PBE+D3(BJ) predicts that HfSiSe (space group P4/nmm) (lattice parameters set to HfSiTe values) has a mean density of states in a window of roughly ±0.2 eV centred on EF of 0.159 states/eV per atom, a C11 of 169.9 GPa, a C12 of 24.56 GPa, a C13 of 7.74 GPa, a C33 of -22.30 GPa and a C44 of 32.59 GPa.